Calculated properties

Within r2SCAN meta-GGA, MgZr2TiN4 (space group No. 131) is found to have a crystal density of 5.85 g/cm3, a decomposition energy ΔEd (compound minus competing phases) of 39 meV atom⁻¹, a cohesive energy (E_coh) of 6.38 eV atom⁻¹ and a DOS(EF) of 0.21 per eV per atom. Measurements on Cs2MoO4 (Pnma) find a density of 4.38 g/cm³ (orthorhombic, 298 K). alpha-Cs2MoO4 (space group Pnma) was studied in r2SCAN meta-GGA, where its crystal density equals 4.35 g/cm3, its decomposition energy ΔEd (compound minus competing phases) equals -165 meV atom⁻¹ and its cohesive energy (E_coh) equals 4.90 eV atom⁻¹.